formula; space group; case; functional; result
V2WRh; P4/mmm; (110) surface, 8.6 Å film; DFT-LDA; density of electronic states g(E) within roughly 0.2 eV on either side of the Fermi level 1.023 states/eV per atom
CaScZnGa; F-43m; -; v2-sregTM; "density of electronic states g(E) within roughly 0.2 eV on either side of the Fermi level 0.506 states/eV per atom; average Fermi velocity 4.428 10⁵ m/s"